Si₂ surface species on an Al₃Ti(110) slab with aluminum termination; rev-vdW-DF2; minimum adsorbate–surface Si–Al distance 2.51 Å; minimum adsorbate–surface Si–Ti distance 2.73 Å; intra-adsorbate Si–Si bond length 2.42 Å
single Si atom bound to the Al termination of γ-TiAl(110); rev-vdW-DF2; minimum adsorbate–surface Si–Al distance 2.49 Å; minimum adsorbate–surface Si–Ti distance 2.56 Å